Simulation summary

r2SCAN ΔSCF on r2SCAN+rVV10 geometries predicts that an N atom (bonded to 2 H and C, and to Si of the surface) of intact adsorbed aniline on bare (0001)-oriented β-Si3N4 surface (adsorbed at an areal density of 0.67/nm²) (remark: its lab check passed, but had no case like this; the surface is metastable, as it has a lower form) has a N 1s core ionization energy (relative to the vacuum level of the surface with no adsorbate, calibrated using one experimental peak) of 407.32 eV, a nitrogen 1s core-electron binding energy shift (ΔCEBE) from the same level in the substrate of 4.68 eV, a ΔBE_initial(N 1s) vs. substrate peak of 3.79 eV and a N 1s final-state shift vs. the substrate line of 0.89 eV.
HSE06 ΔSCF on r2SCAN+rVV10 geometries predicts that an N atom (bonded to H and 2 C; donating an H bond to F) of intact adsorbed imidazole on F-terminated amorphous SiO2 (4.1 F nm⁻²) (adsorbed at an areal density of 0.69/nm²) (remark: its lab check passed, but had no case like this; one small patch, and a learned potential made the glass; the surface is metastable, as it has a lower form) has a N 1s core ionization energy (relative to the vacuum level of the surface with no adsorbate, calibrated using one experimental peak) of 407.88 eV.